According to DFT (r2SCAN), H$_{\mathrm{i}}^{0}$ in Hf$_2$NiSi$_2$ [C2/m, #12] (30-atom supercell, elemental reference states) has a defect formation enthalpy ΔH$_f$ of -0.3 eV.
According to TPSS, Br substituting for O in LiNbO3-type MgTiO3 [R3c] (1 in 24) has a net spin magnetization integrated over the cell of 1 μB and a highest spin moment of any atom of 0.668 μB.
According to PBEsol+DMFT, V$_2$GaC [P6$_3$/mmc, #194] has a largest paramagnetic-state d-shell local moment at long times of 0.155 μB and a largest instantaneous d-shell magnetic moment of 1.805 μB.
According to vdW-DF3-opt1, v$_{\mathrm{La}}^{0}$ (site 1 of 3) in La$_5$Si$_2$Sb [Fmmm, #69] (calculated in a cell of 32 atoms) (remark: doubtful: the cells may differ in a second way, such as a distortion that only some of them made, so their differences needn't come from the stated change) has a density of states N(E) averaged over approximately E$_F$ ± 0.4 eV of 1.165 states/eV per atom.